Relaxed structures from a DFT study of N on O's site near the interface of amorphous Al2O3 on amorphous InGaZn4O7

They can include metastable forms and reference structures, such as a clean host or a free molecule. Learned potentials proposed many of the starting structures, and made any amorphous part.

A periodic cell (Al104Ga22In22NO309Zn88, charge +2, net moment 1 μB), relaxed in HSE06:
546
Lattice="11 11 0 -11 11 0 0 0 25.5228" pbc="T T T"
Zn 3.53 4.364 0.019
Al -7.381 12.344 0.005
Al 3.628 12.353 0.027
Zn 3.581 15.393 0.065
Zn 0.557 1.337 0.165
O -2.447 7.748 0.175
Zn 0.565 12.368 0.188
O -5.508 14.879 0.159
O 5.53 14.896 0.178
O -2.424 18.764 0.169
Al -0.312 4.56 0.32
Zn 2.262 17.961 0.324
Zn 2.209 7.006 0.439
Zn -0.496 7.887 0.439
Zn -5.902 8.632 0.37
Zn 5.09 8.66 0.384
Al -0.31 15.615 0.351
Zn -0.469 18.92 0.436
Ga -4.361 11.49 0.499
Ga 6.654 11.499 0.503
O -4.008 9.72 0.573
O 7.014 9.731 0.565
In -3.432 5.816 0.674
In -3.411 16.838 0.671
O -7.796 8.833 0.75
O 3.203 8.864 0.799
O 2.99 5.588 1.41
O -4.98 7.193 1.426
O 6.014 7.212 1.407
Zn -2.376 13.289 1.413
Zn 8.618 13.31 1.4
O 2.998 16.624 1.428
O -7.065 12.88 1.661
O 3.959 12.859 1.69
O -0.565 1.554 1.803
O -0.56 12.564 1.827
O -3.221 14.975 2.047
O -3.229 3.989 2.068
O -0.127 4.449 2.105
O 0.891 7.579 2.096
In -3.248 8.449 2.111
In 7.747 8.452 2.106
O -4.139 12.36 2.1
O 6.882 12.366 2.103
O -0.139 15.505 2.135
O 0.864 18.617 2.097
In -5.269 14.199 2.233
Zn 4.462 6.52 2.346
In 5.72 14.191 2.271
Zn 4.465 17.524 2.382
O -2.359 17.583 2.545
Zn 1.363 5.665 2.576
O -2.304 6.599 2.57
Zn -8.626 8.899 2.584
Zn 2.369 8.906 2.644
Zn 1.368 16.723 2.57
Zn -0.276 10.898 2.787
Zn 10.697 10.895 2.761
O -1.458 9.362 2.933
O -1.462 20.352 2.947
O -9.324 10.688 3.021
O 1.682 10.691 3.032
Ga -7.943 11.968 3.016
Ga 3.059 11.964 3.05
Zn 0.336 2.775 3.153
Zn 0.339 13.804 3.154
O -6.098 15.885 3.275
O 4.867 15.871 3.306
Zn -0.519 7.681 3.52
Zn -0.496 18.703 3.544
In -2.05 4.818 3.639
O -7.206 7.921 3.611
O 3.806 7.897 3.614
O -4.042 9.583 3.627
O 6.963 9.575 3.634
In -2.054 15.823 3.625
O 2.181 2.436 3.8
O -6.61 11.019 3.823
O 4.409 11.008 3.832
Zn -4.7 11.64 3.842
Zn 6.317 11.634 3.843
O 2.182 13.455 3.793
O -5.48 13.551 4.338
O 1.975 5.425 4.443
Zn -5.71 8.94 4.428
Zn 5.288 8.94 4.429
O 5.542 13.531 4.359
O 1.958 16.482 4.445
In 3.492 3.842 4.576
Ga -2.358 10.008 4.58
Ga 8.648 9.999 4.592
In 3.428 14.872 4.635
O -0.788 3.375 4.689
O -0.786 14.402 4.689
Zn -5.249 5.718 4.826
O 0.931 8.356 4.84
O -0.73 11.153 4.779
O 10.283 11.163 4.763
Zn -5.219 16.728 4.803
O 0.936 19.406 4.87
O -1.014 6.279 5.034
O -1.041 17.325 5.014
Zn 2.614 7.282 5.059
Zn -9.939 10.359 5.088
Zn 2.617 18.327 5.077
Zn 1 10.303 5.203
O -3.421 5.022 5.27
O -3.332 11.43 5.337
O 7.677 11.415 5.343
O -3.409 16.008 5.27
O -4.663 7.37 5.548
O 6.367 7.367 5.557
In 0.403 4.806 5.737
O -2.073 8.607 5.746
Zn -6.765 11.47 5.708
Zn 4.27 11.48 5.713
In 0.384 15.848 5.73
O -2.067 19.641 5.806
Ga -2.888 6.856 5.891
Zn 9.413 12.547 5.895
Zn -1.577 12.556 5.914
Ga -2.858 17.86 5.899
O -6.347 15.644 6.048
O 4.641 15.639 6.081
O -5.931 9.748 6.181
O 5.084 9.738 6.191
O -8.615 11.216 6.22
O 2.41 11.23 6.178
In -4.549 14.222 6.16
In 6.436 14.228 6.166
In -0.26 7.898 6.567
In -0.234 18.969 6.591
O 1.778 3.568 6.73
O 1.8 14.602 6.669
O 3.258 7.701 6.829
Zn -4.385 10.814 6.878
Zn 6.635 10.802 6.896
O 3.242 18.736 6.853
Zn 1.488 1.659 7.019
O -5.647 12.469 6.991
O 5.378 12.456 7.026
Zn 1.523 12.676 6.996
O 8.168 13.435 7.116
O -2.807 13.463 7.133
Zn -5.694 8.129 7.209
Zn 5.326 8.126 7.215
O 0.568 6.133 7.438
O 0.746 9.444 7.437
Zn 2.784 9.578 7.388
O 0.561 17.175 7.413
Zn -8.245 9.591 7.467
O -0.314 1.461 7.611
O -0.293 12.48 7.576
O 0.757 20.411 7.608
O -2.267 6.896 7.707
O -2.275 17.889 7.732
Zn 4.713 5.144 7.909
Zn 4.686 16.12 7.97
Zn 2.324 6.792 8.221
O 6.255 15.037 8.187
O -4.729 15.055 8.175
Zn 2.319 17.812 8.251
O -4.251 9.654 8.414
Zn -1.357 2.825 8.51
O -5.398 6.765 8.525
O 5.628 6.763 8.532
O 6.78 9.684 8.46
Zn -6.774 12.206 8.548
Zn -1.277 13.864 8.546
Ga 1.968 14.841 8.525
Ga 1.962 3.837 8.565
Zn 0.046 10.821 8.576
Zn 4.211 12.157 8.56
Zn 0.024 21.825 8.662
Zn -3.683 5.619 8.812
Zn 6.944 13.316 8.752
Zn -3.981 13.381 8.781
Zn -3.66 16.624 8.808
O -7.167 10.329 8.937
O 3.827 10.278 8.873
O 2.545 13.118 8.867
Zn -0.725 16.726 8.944
Zn -0.714 5.679 8.979
O -8.412 13.152 8.986
O 3.167 5.109 9.086
In -2.712 8.491 9.081
In 8.328 8.517 9.098
O 3.111 16.133 9.104
O -2.19 4.442 9.296
O 0.409 15.021 9.448
O -2.184 15.474 9.369
O 0.452 4.012 9.551
O -1.499 10.087 9.621
O 9.502 10.106 9.736
O 2.373 7.702 9.861
O -5.317 12.427 9.888
O 5.663 12.382 9.924
O 2.432 18.733 9.896
Zn -5.303 10.248 10.037
Zn 5.732 10.268 10.102
O -2.414 13.043 10.072
O 8.518 13.012 10.059
O 1.165 10.941 10.201
O -0.522 7.044 10.326
O -9.833 10.983 10.266
O -0.487 18.107 10.278
O -3.463 7.074 10.384
Zn -5.484 7.293 10.384
Zn 5.581 7.277 10.39
O -3.425 18.109 10.422
In 2.847 9.604 10.627
In -8.145 9.644 10.707
Ga -2.409 11.343 10.751
Ga 8.562 11.361 10.851
In 2.119 12.687 10.937
Ga -2.61 3.646 11.042
Zn 3.617 5.101 11.047
In -8.905 12.711 11.004
Ga 1.115 7.231 11.079
Ga -2.542 14.682 11.116
Ga 1.143 18.266 11.078
O 4.78 8.849 11.173
O -6.223 8.883 11.245
Zn 3.453 16.108 11.203
Zn -0.212 9.876 11.264
O -3.847 10.454 11.321
O 6.586 14.884 11.333
O 7.178 10.398 11.437
Ga -5.526 13.429 11.379
Ga 5.374 13.478 11.36
O 3.675 14.184 11.437
O -4.358 14.873 11.373
Zn 0.372 15.437 11.424
Zn -0.206 20.969 11.4
Zn 0.399 4.406 11.497
Zn -2.032 6.933 11.73
O 3.483 11.315 11.733
O -7.192 14.224 11.674
Zn -1.946 17.982 11.691
O -1.453 4.844 11.842
O -6.093 6.168 11.928
O -7.625 11.353 11.917
O -1.443 15.982 11.916
O 1.875 5.729 12.002
O 4.981 6.14 11.978
O 1.2 8.782 12.041
O 1.212 19.824 12.049
O -1.17 11.336 12.096
O 0.688 13.648 12.109
O 1.709 16.776 12.089
O 9.841 11.463 12.152
O 0.806 2.678 12.333
O -1.694 8.694 12.56
O -1.578 19.616 12.715
Zn -4.621 5.263 12.758
Zn -4.479 16.268 12.791
O -2.569 2.607 12.928
Zn 4.832 7.963 12.912
O -2.479 13.59 12.892
Zn -6.259 7.882 12.97
Zn -3.33 9.632 12.974
Ga -0.788 12.855 13.019
Zn 7.76 9.559 13.081
O -5.335 12.529 13.071
O 5.59 12.661 13.119
Ga -0.839 1.973 13.181
Al 4.078 11.579 13.339
Al -6.882 11.58 13.463
O -3.125 6.257 13.572
Zn -0.142 8.728 13.646
Al 2.381 6.088 13.725
O -0.276 6.657 13.686
Zn 0.084 19.584 13.702
Zn -1.695 5.035 13.787
Zn -6.7 14.371 13.758
O -3.097 17.16 13.836
O 3.184 7.619 13.896
Zn -1.367 16.337 13.887
O 3.041 18.573 13.903
Al 2.068 17.084 14.044
O -4.654 8.44 14.083
O 6.335 8.373 14.107
Ga -3.839 13.208 14.073
Ga 7.091 13.349 14.149
Zn 1.517 13.801 14.114
Zn 4.312 14.22 14.091
O 3.086 12.686 14.157
O 2.79 15.455 14.24
Zn 1.578 2.462 14.264
O 4.229 10.071 14.262
O -4.791 14.88 14.306
O 0.298 17.73 14.339
O -6.786 10.054 14.388
O -7.664 12.792 14.414
O -0.284 14.93 14.444
O 6.227 15.042 14.354
O 0.111 1.202 14.512
O -0.573 3.719 14.452
O 3.01 4.625 14.452
N 0.734 6.478 14.521
O 0.1 12.359 14.48
O 7.176 10.674 14.631
O -3.772 10.771 14.596
O 1.155 9.677 14.702
Al -3.455 7.377 14.94
Al 2.82 9.061 14.865
O 1.254 20.666 14.872
Al -8.131 8.954 14.977
Al -3.693 18.254 15.114
Al -5.199 9.86 15.244
Al 5.727 9.807 15.263
Al 0.368 11.047 15.526
Al -10.719 10.929 15.643
O -2.05 7.938 15.834
O -3.142 12.921 15.801
O 7.807 12.86 15.828
O 9.634 10.262 15.962
O -1.258 10.458 15.991
Al 8.079 11.134 16.041
Al -2.846 11.203 16.026
Al -4.84 15.54 15.99
Al 5.978 15.823 16.031
O 4.411 16.648 16.041
O 1.986 17.013 16.037
Al -0.277 3.807 16.136
O 6.147 6.299 16.108
O 4.598 14.178 16.131
Al 0.391 17.685 16.137
O -4.225 6.46 16.197
Al -0.115 14.812 16.152
Al 3.064 15.382 16.172
O -2.288 18.573 16.191
O 1.465 3.259 16.27
Al 2.929 4.318 16.28
O 1.587 14.237 16.288
O -6.354 14.557 16.333
Al 0.6 6.638 16.379
O 2.297 6.052 16.457
O 3.135 8.837 16.529
O -5.629 11.311 16.549
O -7.844 8.437 16.615
O 5.334 11.153 16.58
O -0.696 5.48 16.744
O 6.28 8.831 16.672
O -4.715 8.983 16.692
O -0.673 16.446 16.743
O -3.313 15.283 16.837
O -3.5 4.234 16.931
Al -1.233 8.962 16.955
O 1.035 11.474 17.011
Al -1.39 19.831 17.026
O 0.398 8.232 17.113
O -10.195 11.576 17.11
Al 4.864 12.772 17.146
Al -6.133 12.909 17.141
O 0.291 19.197 17.064
O -1.151 2.933 17.298
O -1.03 13.883 17.265
Al 3.503 17.479 17.389
Al 1.666 12.962 17.537
Al -2.887 13.624 17.497
Al 7.968 13.594 17.526
Al 1.561 2 17.612
Al -2.345 5.404 17.604
Al -2.248 16.489 17.595
Al 6.23 7.378 17.771
Al -4.584 7.505 17.764
Al 1.988 8.876 17.801
O 7.69 10.899 17.768
O -3.253 11.02 17.753
O -7.722 12.585 17.908
Al 1.903 19.659 17.865
Al 3.262 6.225 17.957
Al 6.015 10.185 17.992
Al -4.919 10.308 17.968
O 3.327 12.537 17.995
O 3.138 15.702 17.962
O 3.06 4.496 18.138
O 6.191 13.398 18.202
O -4.747 13.508 18.15
O -5.992 6.636 18.441
O 4.921 6.382 18.474
O -3.216 6.625 18.546
O -3.359 17.532 18.511
O 2.381 18.168 18.605
O 2.359 7.41 18.745
O -1.479 9.461 18.66
O -1.517 20.417 18.694
O -8.765 10.072 18.822
O 1.139 13.903 18.941
O 1.057 2.905 19.025
O 5.778 8.73 19.032
O 2.209 10.121 18.974
O -5.002 8.884 19.075
O -2.17 12.931 19.069
O 8.768 12.87 19.063
Al -0.735 14.085 19.128
O -1.792 15.604 19.121
Al -0.841 3.063 19.153
O -1.846 4.589 19.157
Al 8.911 11.11 19.238
Al -2.042 11.165 19.239
Al -7.649 11.381 19.241
O -5.876 11.24 19.301
O 5.112 11.138 19.359
Al 3.349 11.413 19.361
Al 2.532 15.158 19.495
Al -5.183 14.08 19.744
Al 5.74 14.099 19.744
Al 2.507 4.069 19.794
O -4.562 4.706 20.038
O 1.102 5.378 20.067
Al -5.82 5.943 20.052
Al -1.035 8.562 20.091
O 3.947 14.075 20.136
O -4.517 15.677 20.128
O 1.147 16.265 20.069
O 0.745 19.423 20.119
Al -0.981 19.52 20.086
Al -2.861 5.668 20.171
Al 5.212 5.888 20.171
O -6.977 14.008 20.193
Al -2.842 16.615 20.16
O 0.676 8.481 20.288
O -0.332 11.284 20.298
O 10.677 11.267 20.265
Al 2.05 17.931 20.323
Al 1.878 7.089 20.426
Al -9.811 10.165 20.414
O -1.762 18.047 20.422
O -1.686 7.034 20.469
Al 1.167 10.208 20.511
Al -5.938 8.626 20.551
Al 4.977 8.639 20.607
O -3.203 10.816 20.563
O 7.756 10.772 20.573
O 3.575 16.567 20.631
O 3.585 5.512 20.662
O -8.529 11.424 20.777
O -7.669 8.314 20.95
Al -4.853 11.318 20.854
Al 6.123 11.343 20.907
O 2.444 11.486 20.891
O -0.543 3.063 20.98
O 3.274 8.331 21.05
O -0.445 14.035 20.958
O -5.119 7.148 21.169
O 5.835 7.166 21.211
O -4.949 13.053 21.162
O 5.914 13.07 21.169
Al 0.444 4.46 21.406
Al 0.6 15.357 21.445
O -5.687 9.976 21.634
Al -0.26 1.445 21.662
O -1.497 9.205 21.683
O 5.279 9.984 21.673
Al -0.248 12.445 21.715
O -1.452 20.192 21.662
O 2.088 3.821 21.903
Al -6.554 13.563 21.893
Al 4.257 13.626 21.882
O -2.646 5.576 22.025
O -2.591 16.55 22.02
O 2.212 14.764 22.065
O 1.841 17.63 22.123
O 1.823 6.644 22.177
Al -1.966 7.321 22.203
Al 8.422 10.482 22.24
Al -1.982 18.302 22.181
O -10.031 10.072 22.346
Al -2.582 10.508 22.254
O 0.914 10.151 22.436
Al 3.26 5.322 22.506
O 9.241 12.125 22.528
Al 3.298 16.332 22.511
Al -8.625 11.313 22.561
O -1.765 12.149 22.552
Al -8.012 8.063 22.722
Al 2.337 11.359 22.676
Al 2.992 8.053 22.814
O -6.984 12.108 22.756
O 3.975 12.153 22.836
O -6.28 15.057 22.828
O 4.721 15.083 22.829
O 1.097 1.625 22.882
O -0.268 4.868 22.972
O -3.366 7.941 23.019
O 7.63 7.941 23.006
O -4.155 11.311 22.998
O 6.84 11.32 22.98
O 1.055 12.668 22.99
O -0.192 15.804 22.978
O -6.774 6.826 23.139
Al -5.012 7.209 23.074
Al 5.973 7.222 23.112
O 4.213 6.789 23.18
O -0.558 18.483 23.244
O -0.56 7.515 23.294
Al -2.087 4.613 23.355
Al -0.393 9.328 23.419
Al -5.916 10.537 23.377
Al 5.06 10.558 23.402
O -3.444 14.395 23.412
O 7.547 14.384 23.396
Al -2.03 15.59 23.352
Al -0.37 20.3 23.357
O -7.729 9.838 23.46
O 3.254 9.833 23.511
Al 7.898 12.665 23.538
Al -3.112 12.671 23.555
Al 0.826 17.362 23.646
Al 1.635 3.25 23.705
Al 0.807 6.357 23.682
Al 1.648 14.304 23.8
O 8.976 9.943 23.896
O -2.04 9.96 23.927
O 2.251 5.035 24.04
Al -4.954 15.229 24.023
Al 6.041 15.218 24.012
O -5.247 8.86 24.082
O 5.748 8.859 24.093
O 2.294 16.115 24.095
O -4.449 5.875 24.209
O -4.449 16.884 24.221
O 1.944 18.871 24.189
O 1.945 7.849 24.262
Al -3.303 8.887 24.56
Al 7.713 8.889 24.556
O -7.985 13.713 24.689
O 3.022 13.757 24.777
O 0.386 3.151 25.046
Al -8.872 9.566 24.976
Al 2.115 9.571 25.027
O -1.936 4.73 25.137
O 0.299 9.521 25.125
O -5.953 11.399 25.075
O 5.053 11.396 25.098
O 0.412 14.201 25.136
O -1.915 15.758 25.126
O 0.308 20.533 25.064
O -3 12.478 25.273
O 8.012 12.478 25.26
O 0.343 6.133 25.433
O 2.172 11.338 25.447
O 0.354 17.173 25.418
O -8.824 11.316 25.469
